First-principles data

C-for-O substitution in the TiN(001)/a-HfO₂/TiN(001) stack (excess O: 5.2 nm⁻²), outermost electrode layer at interface 1, site coordinated by 1 Hf + 1 Ti, 8.6×10¹³ cm⁻²
functional: GGA-PBEsol
remark: one site in one model; the defect moves or rebonds away from this site; includes a wider rearrangement of the stack; not checked against measurements
formation energy E_form at the metal electrode's Fermi level (chemical potentials from graphite and the O₂ molecule): 5.39 eV